Formula  Space group  System  Functional  Wavenumber of the lowest-lying optical phonon at the Brillouin zone centre (negative if imaginary) [cm^-1]
trigonal AlBNP  #156  under 5 GPa pressure  PBE  181.1
hexagonal PbZnS$_2$  #187  -  MACE-MPA-0 (machine-learned potential)  -155.9